Calculated properties

An O atom (bonded to 2 In and 1 Ga; 2.51 Å from the defect) at interstitial H (charge +1; as a hydroxyl; nearest metals Ga at 2.3 Å, In at 2.6 Å, In at 2.6 Å, Ga at 2.7 Å and Ga at 2.7 Å) in In-Ga-O in the amorphous phase (In:Ga at. ratio 1:2) was studied in r2SCAN (remark: such values missed their lab check; a learned potential made the glass), where its quadrupole coupling C_Q of ¹⁷O equals 5.37 MHz and its field-gradient asymmetry η equals 0.36.